Calculated properties

crystal & case & theory & remark & ALD window upper limit (scan range 50–400 °C) [°C] \\
\hline
thermal ALD of Ru on the Ru(101̄1) surface from bis(cyclopentadienyl)ruthenium and O₂ & doses: 10 Pa for 2 s then 100 Pa for 10 s, with 5 s purges & a mean-field microkinetic model on r2SCAN+rVV10//rev-vdW-DF2 (worse than guessing on published processes) & this model missed its lab check; the model has no sink for the precursor's carbon, so any that stays limits growth; no sign that the precursor is stable; saturation is unsure, as dense layers rebuild the surface; the window has gaps & 400 \\
thermal ALD of CuAl on Al/Cu-terminated η2-CuAl(001) (axes b < c < a) from [Cu(Me-amd)]2, then AlH(CH3)2 & doses: 10 Pa for 2 s then 100 Pa for 10 s, with 5 s purges, Me-amd: N,N'-dimethylacetamidinate & a mean-field microkinetic model on rev-vdW-DF2 (worse than guessing on published processes) & this model missed its lab check; the window may not be saturated; growth from the precursor alone may be false; the precursor already loosens a ligand as it lands; the model has no sink for the precursor's carbon, so any that stays limits growth; no sign that the precursor is stable & 50 \\
thermal ALD of Pt on Pt(111) using sequential pulses of Pt(acac)2, HI and H₂ & doses: 10 Pa for 2 s then 100 Pa for 10 s then 100 Pa for 10 s, with 5 s purges, acac: acetylacetonate & a mean-field microkinetic model on optB88-vdW//rev-vdW-DF2 (worse than guessing on published processes) & this model missed its lab check; the model has no sink for the precursor's carbon, so any that stays limits growth; no sign that the precursor is stable & 350 \\
thermal ALD of Co on Co(0001) from CoCp(CO)2 and N₂O & doses: 10 Pa for 2 s then 100 Pa for 10 s, with 5 s purges & a mean-field microkinetic model on r2SCAN+rVV10//rev-vdW-DF2 (worse than guessing on published processes) & this model missed its lab check; the model has no sink for the precursor's carbon, so any that stays limits growth; no sign that the precursor is stable & 400 \\
Ir-on-Ir(100) thermal ALD with an Ir(EtCp)(1,3-cyclohexadiene) half-cycle followed by the NH₃ half-cycle & doses: 10 Pa for 2 s then 100 Pa for 10 s, with 5 s purges, chd: 1,3-cyclohexadiene & a mean-field microkinetic model on rev-vdW-DF2 (worse than guessing on published processes) & this model missed its lab check; the model has no sink for the precursor's carbon, so any that stays limits growth; no sign that the precursor is stable; rests on which adsorbates are assumed to crowd each other; the precursor may go on decomposing, so the real window may end far lower; the film may be impure & 400 \\
thermal Ti(CH₃)Cl₃/SiH₄/H₂ ALD of TiSi₂ on C54-TiSi₂(131) with Si/Ti termination (a < b < c setting) & doses: 10 Pa for 2 s then 100 Pa for 10 s then 100 Pa for 10 s, with 5 s purges & a mean-field microkinetic model on optB88-vdW//rev-vdW-DF2 (worse than guessing on published processes) & this model missed its lab check; growth from the precursor alone may be false; the model has no sink for the precursor's carbon, so any that stays limits growth; no sign that the precursor is stable; some by-products' volatility is assumed; saturation is unsure, as dense layers rebuild the surface & 400 \\
thermal ALD of Ni onto the Ni(111) surface, NiCp(NO) pulse, then O₂ pulse, then H₂ pulse & doses: 10 Pa for 2 s then 100 Pa for 10 s then 100 Pa for 10 s, with 5 s purges & a mean-field microkinetic model on optB88-vdW//rev-vdW-DF2 (worse than guessing on published processes) & this model missed its lab check; the model has no sink for the precursor's carbon, so any that stays limits growth; no sign that the precursor is stable & 400 \\